- La5Ni5Cu2 [C2/m, no. 12], yttrium-for-lanthanum substitution (YLa) (11-fold site), 1 in 15: r²SCAN lattice parameter a 14.54 Å, b-axis length 3.884 Å, cell length c 11.17 Å, average distance from the dopant site to its 11 nearest neighbors 2.994 Å, atomic volume change ΔΩ/Ω0 -0.736 %
- Ru2Co5Cu5 [P3m1], Au substituting for Co (site 5 of 5), 6.67% Au: GGA-PBEsol density of states within about 0.4 eV of the Fermi energy 0.871 states/eV per atom, spin polarization around the Fermi energy -21.66 %, net spin magnetisation per cell 19.59 μ_B, max. atomic spin moment ms 1.687 μ_B
- Co8Ge [I4/mmm, no. 139], neutral cobalt vacancy (VCo) (next to 10 Co and 2 Ge), 27-atom cell: PBEsol+DMFT largest local d moment surviving at long times in the paramagnet 1.010 μ_B, largest instantaneous d-shell magnetic moment 1.666 μ_B
- Mg15Mn [P-6m2, no. 187], cadmium-for-magnesium substitution (CdMg) (site 2 of 5), 1 in 30: GGA-PBEsol density of states within about 0.4 eV of the Fermi energy 0.472 states/eV per atom, spin polarization around the Fermi energy -19.03 %, net spin magnetisation per cell 7.302 μ_B, max. atomic spin moment ms 3.861 μ_B
- wurtzite ZnTe, tantalum-for-zinc substitution (TaZn), 1 in 18: r²SCAN net spin magnetisation per cell 2.994 μ_B, max. atomic spin moment ms 1.646 μ_B
- PdPtCuAl [Fmmm, no. 69]: HSE compression modulus 184 GPa
- linzhiite (FeSi2), iridium-for-silicon substitution (IrSi), 1 in 16: r²SCAN energy of substitution 0.6 eV
- MgV2Cl6 [C2/m], neutral V vacancy, 27-atom cell: HSE06+D3(BJ) (remark: not the ground state) calculated widest band gap in the vicinity of the Fermi level 2.496 eV, calculated HOMO-LUMO energy gap ΔEHL 0.441 eV, net spin magnetisation per cell 13 μ_B, max. atomic spin moment ms 2.609 μ_B
- Be8PO7 [Cc, no. 9], middle pair: r2SCAN0 (remark: doubtful: it includes the strain energy of another functional's geometry) defect pairing energy (negative when pairing is favourable) -1.437 eV
- In2Ga2P3Sb [P3m1, no. 156], silicon-for-phosphorus substitution (SiP) (site 1 of 3), 1 in 12: HSE calculated HOMO-LUMO energy gap ΔEHL 0.000 eV
- Ta5MoN6 [P-6, no. 174], neutral molybdenum-on-tantalum antisite defect (MoTa) (site 3 of 4), 36-atom cell: BLYP density of states within about 0.4 eV of the Fermi energy 0.346 states/eV per atom
- ZrCuSn [Pnma], (010) surface, 8.6 Å film: GGA-PBEsol WF 4.2 eV
- TaSi2C3 [Cm, no. 8], hafnium-for-tantalum substitution (HfTa) (site 2 of 2), 1 in 6: optB88-vdW density of states within about 0.4 eV of the Fermi energy 0.244 states/eV per atom
- MnRuIrGe [F-43m, no. 216]: r2SCAN+rVV10 density of states within about 0.2 eV of the Fermi energy 0.552 states/eV per atom, average Fermi velocity 3.224 10⁵ m/s, spin polarization around the Fermi energy 92.20 %, max. atomic spin moment ms 3.673 μ_B
- Sc5CN4 [I4/m, no. 87], (1 1 0) surface plane, 10.1 Å film: HISS density of states within about 0.2 eV of the Fermi energy 0.174 states/eV per atom
- Mg6Ir2Ag [P-3m1, no. 164], (10-10) surface plane, 7.9 Å film: GGA-PBEsol (remark: doubtful) density of states within about 0.2 eV of the Fermi energy 0.439 states/eV per atom
- HfFe4Al [F-43m, no. 216], zirconium-for-hafnium substitution (ZrHf), 1 in 4: r2SCAN+rVV10 density of states within about 0.4 eV of the Fermi energy 0.716 states/eV per atom, spin polarization around the Fermi energy -19.09 %, net spin magnetisation per cell 29.29 μ_B, max. atomic spin moment ms 2.223 μ_B
- SrNiTeO6 [P312, no. 149]: HSE (remark: doubtful) hole conductivity effective mass (directional harmonic mean) 3.969 m₀
- Zr4Ti7MnV4 [I4mm, no. 107]: GGA-PBEsol density of states within about 0.4 eV of the Fermi energy 1.475 states/eV per atom
- SnGe3 [Cmcm, no. 63], (0 0 1) surface plane, 6.3 Å film, hydrogen-capped: GGA-PBEsol surface energy referenced to the bulk and molecular H2 0.353 J m⁻²
- Co4Ni [Immm, no. 71], (0 1 0) surface plane, 3.5 Å film: r²SCAN calculated E_gap 0.0 eV
- Pd2Te [I4/mmm, no. 139], (0 0 1) surface plane, 8.2 Å film: HSE (remark: doubtful: it includes the strain energy of another functional's geometry) surface energy γ 0.9 J m⁻²
- SrCaAuN [Cmcm, no. 63], (1 1 0) surface plane, 10.8 Å film: SCAN CBM depth below vacuum 2.3 eV
- CaFeC [P4/nmm, no. 129], (1 0 1) surface plane, 12.6 Å film: optB86b-vdW calculated E_gap 0.0 eV
- In5GaNP4As [R3, no. 146]: r2SCAN+D3(BJ)-ATM average volume per atom 23 Å³ per atom
- FrAsH [C2/m, no. 12]: OFR2 me* 0.34 m₀
- V2NiCu [P4/mmm], neutral V-on-Ni antisite, 36-atom cell: r²SCAN density of states within about 0.4 eV of the Fermi energy 1.036 states/eV per atom
- Mg2TeS5 [C2/c]: GGA-PBEsol density of states within about 0.4 eV of the Fermi energy 0.163 states/eV per atom
- Mg5Au6Ga [C2/m, no. 12]: r²SCAN lattice parameter a 7.928 Å, b-axis length 13.91 Å, cell length c 4.627 Å
- CaMgAu2 [P4/mmm], neutral Mg-on-Ca antisite, 32-atom cell, from the pure elements: r2SCAN+SOC E_f 0.7 eV
- Co3Cu4 [Imm2, no. 44], (1 1 0) surface plane, 10.1 Å film: GGA-PBEsol WF 5.0 eV
- Ag2SnTe3 [Cmc21], (110) surface, 13.5 Å film: r2SCAN+SOC (remark: doubtful: it includes the strain energy of another functional's geometry) surface energy γ 0.2 J m⁻²